With GGA-PBEsol, we obtain for ErSc [P-6m2] a density of 6.684 g/cm³, a mean distance to the nearest neighbour of 3.318 Å, a lattice constant a of 3.364 Å, a lattice constant c of 5.381 Å and a mean distance from the Sc site to its 12 nearest neighbours of 3.341 Å.